Ni2PdSi (Cmcm, #63) was studied in r2SCAN, where its formation energy equals -0.5 eV/atom.